Simulation summary

When P-4m2 InAlP2 doped with 1.4×10²¹ cm⁻³ Sn (12.5% of the Al sites) (neutral dopants arranged periodically in an ordered alloy, fixed undoped r2SCAN cell, without spin-orbit interaction) is calculated with r²SCAN (remark: not checked against measurements; its carriers are neither clearly free nor bound), the atom-projected weight of Sn at the conduction band edge EC is 5.4 % and the exchange splitting of the conduction band minimum (minority minus majority spin) is 0.027 eV.

We ran r2SCAN on r2SCAN+rVV10 geometries on the reaction Si-O + NH3 → Si-NH2 + H-O of one molecule with one Si-O bond in amorphous phase of CaMgSi2O6 (attack on the Si of an SiO5 unit at one 1.7 Å bond chosen for a low saddle point, leaving O shared by 2 Si with a bridging angle of 126°) (remark: barely checked against measurements; a learned potential made the glass; other bonds change too; probably about 0.2 eV too low, to judge by coupled cluster on molecules; the search is unsure in glasses with a metal; includes the molecule's move from another atom, where it may react more easily) and found that its barrier to reaction from the molecule's energetically most favourable state beside the bond is 0.62 eV.

We ran ωB97X-D3(BJ) on the reaction RuOF4(g) + SiH2Cl2(g) → RuO(SiHCl2)F3(g) + HF(g) and found that its length of the reacting Ru–F bond in the first reactant is 1.83 Å, its Ru–F Mayer bond order in the first reactant (reacting bond) is 0.83, its Hirshfeld stockholder charge of the first reactant's ruthenium atom is 1.00 e, its internuclear distance of the reacting H–Si bond in the second reactant is 1.47 Å and its H-Si Mayer BO (reacting bond, reactant 2) is 0.94.

We ran GGA-PBEsol on the band of the Si-O stretch of OH bonded to Hf and Si (one mode per cell) at the reacting site before the step O-HfCl3* + H2 → O-HfHCl2* + HCl (earlier: HfCl4 binds at O-H and loses Cl as HCl) on hydroxylated α-cristobalite SiO2(101) (single silanols, 4.9 OH/nm²) (A_cell = 1.6 nm²) and found that its average bond length for the stretching mode is 1.685 Å.

When SiH2CH3 adsorbed on the mixed cobalt/silicon-terminated (100) face of CoSi already covered with 8.5 chlorine atoms per square nanometer (lateral cell area: 1.17 nm²) is calculated with r2SCAN+rVV10//rev-vdW-DF2 (remark: the same calculation in rev-vdW-DF2 missed its lab check on clean surfaces; the surface itself rearranges; the layer rearranges into a higher form than its reference, and a lower one may exist; the slab's lower magnetic state isn't used), the formation energy E_f with respect to gaseous CH4, SiH4 and H2 is 0.25 eV and the ΔΔE_ads vs. clean surface (positive = weaker binding) is 1.50 eV.

We ran harmonic transition-state theory on rev-vdW-DF2 on the reaction MoO2Br2* → MoOBr2* + O* on Mo(110) precovered with 14.3 Al per nm² (1.12 nm² cell) (remark: this method missed its lab check on clean surfaces' barriers; the barrier may be far too high, as the top wasn't joined to the reactant; no saddle, as the path falls straight to the products; may be too fast, as any rise to the separated fragments isn't counted) and found that its common logarithm of the reaction probability per molecule striking the surface from the gas at 300 °C is 0.0.

When adsorbed atomic F on the (110) surface of RuAl (Pm-3m) (unreconstructed, with the step along [1-11], on the vicinal (5 4 -1) surface with terraces 10.9 Å wide, one F per 10.3 Å of step, with F in the terrace's middle, bonded to 2 Al of the terrace and 1 Ru of the terrace) is calculated with GGA-PBEsol (remark: not checked against measurements), the energy relative to the most stable terrace site is 0.00 eV.

We ran GGA-PBEsol on H diffusion along the coincidence-site-lattice interface between Rh(111) and Ta-terminated WC-structured TaN(0001) (near-coincidence 16:13 cell, rotated through 13.9°, TaN layer under 1.5% and 1.5% in-plane strain) (remark: the same calculation in r2SCAN missed its lab check; an idealized interface) and found that its E(substitutional H) − E(most stable H state there) is 1.34 eV and its energy penalty for interstitial occupancy by H relative to its most stable state there is 0.00 eV.

We ran ωB97M-V/SMD//B3LYP-D4 on the aqueous cleavage of the Zn-Te bond of Zn(OH)(H2O)2-TeH (a cluster model of ZnTe) by acid hydrolysis with H3O⁺ (3 further explicit waters, etchant at 1 mol/L, hydrolysis) (remark: this method missed its lab check; the metal has fewer neighbors than in many solids, so may react far more easily than its film; the metal may hold too few waters; ωB97M-V's barriers on metals are below measured ones) and found that its contribution of the gas-phase electronic energy to Δ‡G at T = 25 °C is 92.4 kJ mol⁻¹, its solvation part of ΔG_act (continuum model, T = 25 °C) is -46.2 kJ mol⁻¹, its zero-point energy contribution to the Gibbs free energy of activation at 25 °C is -4.3 kJ mol⁻¹, its ΔH‡_thermal (25 °C, excl. ZPE) is 1.4 kJ mol⁻¹ and its −TΔS contribution to ΔG‡ at 25 °C is -2.9 kJ mol⁻¹.

We ran r²SCAN on Co_Mg in ordered Mg0.25Zn0.75Se (P-43m) (ordered phase of the alloy) and found that its Co–Se nearest-neighbour bond length for charge +1 is 2.40 Å, its Co dopant offset from the lattice site at q = +1 is 0.00 Å, its Co–Se nearest-neighbour bond length for charge 0 is 2.44 Å, its Co dopant offset from the lattice site at q = 0 is 0.00 Å, its Co–Se nearest-neighbour bond length for charge -1 is 2.40 Å and its Co dopant offset from the lattice site at q = -1 is 0.14 Å.

We ran r²SCAN on Ag_Os in osmium (Os) (P6_3/mmc) and found that its partial charge on silver from Bader analysis is 0.00 e, its Ag magnetic moment is 0 μ_B, its relaxation volume ΔV_rel is 2.3 Å³ and its d_min(Ag-Os) is 2.72 Å.

When an O atom (bonded to 1 Ga and 3 Zn; 3.16 Å from the defect) at an O vacancy holding one H (charge +1; as H on metal; the missing O was bonded to 1 In and 2 Zn; nearest metals Zn at 1.8 Å, In at 2.0 Å, Zn at 2.6 Å, Zn at 3.4 Å and Zn at 3.4 Å) in amorphous indium gallium zinc oxide with an atomic ratio of In:Ga:Zn = 2:1:3 is calculated with LAK on r2SCAN geometries (remark: such values missed their lab check; a learned potential made the glass), the C_Q (e²qQ/h) of ¹⁷O is -2.49 MHz.

When one additional O atom incorporated in an amorphous Ru70Ta30 matrix (over-cell mean, most stable site occupation 0.5 in equilibrium with triplet O2 treated as an ideal gas) is calculated with r²SCAN (remark: not checked against measurements; the glass itself settled at a site, which makes this unsure; a most stable site has a host atom moved to another place, and a lower one may have been missed; a learned potential made the glass), the decimal logarithm of the gas-phase pressure in bar at 25 °C is -85.9, the decimal logarithm of the gas-phase pressure in bar at 100 °C is -66.8 and the decimal logarithm of the gas-phase pressure in bar at 400 °C is -33.1.

We ran r²SCAN on vacancy-mediated migration of La in tantalum mononitride (TaN) (P-62m) (substituting for Ta, as a complex with a vacant Ta site) (remark: not checked against measurements; a structure wasn't relaxed in its final electronic state; activation energies built on it missed their lab check) and found that its activation energy for migration in the [001] direction is 5.31 eV, its upper-bound activation energy for migration in three dimensions is 5.65 eV and its maximum saddle-point energy of the dopant-moving jumps, with the lowest dopant–vacancy pair as zero is 4.87 eV.

When KTO (KTaO3) (Pm-3m) (cubic perovskite phase, pure shear stress on the (001) plane in the [110] direction) is calculated with r²SCAN (remark: on a k-mesh that may miss the band edges; past the first instability in r2SCAN), the calculated band gap at 49% shear strain is 0.13 eV.

When a Si vacancy defect near the (001) Si/Si2N2O interface (5.0 Å deep on the Si side of interface 2, 4 Si bonds at the site) is calculated with HSE (remark: one site in one model; a nearby site is lower; a lower state of another sort isn't counted; this method missed its lab check; includes rebonding), the vertical trap level ET − EV(Si) for charge 0 → -1 is 1.21 eV, the reorganisation energy released in charge state -1 after vertical charge transition from 0 is 0.29 eV, the vertical trap level ET − EV(Si) for charge -1 → 0 is 0.61 eV, the reorganisation energy released in charge state 0 after vertical charge transition from -1 is 0.32 eV and the mass-weighted distortion ΔQ (0/-1) is 3.7 amu^½ Å.